DFT results

According to DD-PBE0 on HSE06 geometries, the N_{O}–Ca_{Zr} center in m-ZrO2 (charge +2, spin 1/2, on the O site with 3 Zr at a mean 2.09 Å, about C1 symmetry, nucleus: O with 4 Zr at 2.11 to 2.29 Å, 2.56 Å from the atom with the most spin) has an a_iso(¹⁷O) of -8.87 MHz, a ¹⁷O dipolar hyperfine coupling T (A∥ = a_iso + 2T) of -2.88 MHz, a quadrupolar coupling constant χ of oxygen-17 of -0.91 MHz and a site spin magnetisation (Voronoi-cell integration) of 0.016 electrons. According to PBEsol on HSE06 geometries, the H_{i}–S_{O} center in monoclinic HfO2 (charge 0, spin 1/2, on the O site with 3 Hf at a mean 2.08 Å, about C1 symmetry, nucleus: O with 3 Hf at 2.05 to 2.11 Å and 1 H at 2.31 Å, 2.31 Å from the atom with the most spin) (remark: this charge is never the stable one) has an a_iso(¹⁷O) of -3.53 MHz, a ¹⁷O dipolar hyperfine coupling T (A∥ = a_iso + 2T) of -2.85 MHz, a quadrupolar coupling constant χ of oxygen-17 of -0.73 MHz and a site spin magnetisation (Voronoi-cell integration) of 0.020 electrons. According to PBEsol on HSE06 geometries, the V_{Al}–C_{Al} center in alpha-Al2O3 (charge +2, spin 2, about C1 symmetry, nucleus: O with 4 Al at 1.87 to 1.99 Å, 9.97 Å from the atom with the most spin) (remark: the ground state is unsure) has an a_iso(¹⁷O) of -4.29 MHz, a ¹⁷O dipolar hyperfine coupling T (A∥ = a_iso + 2T) of -6.10 MHz, a quadrupolar coupling constant χ of oxygen-17 of 3.04 MHz and a site spin magnetisation (Voronoi-cell integration) of 0.150 electrons.